r2SCAN predicts that LaMn4Si2 (Cmmm) has a shear modulus of 65 GPa and a Young's modulus of 155 GPa.

r2SCAN gives Ca2NBr (No. 166) a shear modulus of 40 GPa and a Young's modulus of 99 GPa.

r2SCAN gives As2Te2Se (No. 14) a shear modulus of 10 GPa and a Young's modulus of 25 GPa.

r²SCAN+U gives CaLaFeTaO6 (No. 7) a shear modulus of 60 GPa and a Young's modulus of 160 GPa.

r²SCAN+rVV10 predicts that Ag2InAlTe4 (No. 82) has a shear modulus of 15 GPa and a Young's modulus of 41 GPa.

r2SCAN gives SrMg2Sb2 (P-3m1) a shear modulus of 29 GPa and a Young's modulus of 71 GPa.

r2SCAN gives MgZr2H6 (No. 166) a shear modulus of 66 GPa and a Young's modulus of 162 GPa.

r2SCAN predicts that anti-Ruddlesden–Popper Ba4As2O (No. 139) has a shear modulus of 24 GPa and a Young's modulus of 60 GPa.

r²SCAN+U predicts that NiSeO4 (No. 63) has a shear modulus of 49 GPa and a Young's modulus of 124 GPa.

r2SCAN predicts that Sc2Se2S (No. 12) has a shear modulus of 38 GPa and a Young's modulus of 94 GPa.

r2SCAN predicts that Mo2MnB2 (No. 127) has a shear modulus of 191 GPa and a Young's modulus of 467 GPa.

r2SCAN gives ScAuPb (F-43m) a shear modulus of 40 GPa and a Young's modulus of 104 GPa.

r²SCAN+rVV10 gives β-Si3N4 a shear modulus of 130 GPa and a Young's modulus of 334 GPa. In the lab, it shows a shear modulus of 122 GPa (β, ceramic, hot-pressed, directional average) and a Young's modulus of 317 GPa (ceramic, hot-pressed, MgO additive).

r2SCAN gives 3C-SiC a shear modulus of 203 GPa and a Young's modulus of 470 GPa. Experimentally, it has a shear modulus of 191 GPa (β) and a Young's modulus of 390 GPa (β, zincblende, approximate).

r2SCAN predicts that LiCaPaF8 (I-4) has a shear modulus of 13 GPa and a Young's modulus of 35 GPa.

r2SCAN predicts that Mg2Ir12Si7 (P-6) has a shear modulus of 80 GPa and a Young's modulus of 217 GPa.

r2SCAN predicts that Y4ZnSe3 (I4/mmm) has a shear modulus of 44 GPa and a Young's modulus of 111 GPa.

r2SCAN predicts that NaVO2 (No. 166) has a shear modulus of 85 GPa and a Young's modulus of 208 GPa.

r2SCAN gives half-Heusler ScPtSb a shear modulus of 60 GPa and a Young's modulus of 156 GPa.

r2SCAN gives Sc4Fe4Ge7 (I4/mmm) a shear modulus of 74 GPa and a Young's modulus of 182 GPa.

r2SCAN predicts that Hf3SiC (No. 63) has a shear modulus of 106 GPa and a Young's modulus of 265 GPa.

r2SCAN gives Na4MgSi2Se6 (No. 5) a shear modulus of 21 GPa and a Young's modulus of 51 GPa.

r2SCAN predicts that orthorhombic BaCl2 has a shear modulus of 13 GPa and a Young's modulus of 34 GPa.

r²SCAN+rVV10 predicts that MgHgCd2Se4 (No. 121) has a shear modulus of 15 GPa and a Young's modulus of 40 GPa.